First-principles data

IrSb2 (010) (No. 14), Sb-terminated, with Ir beneath | r²SCAN | calculated forbidden gap width at the crystal surface: 0.12 eV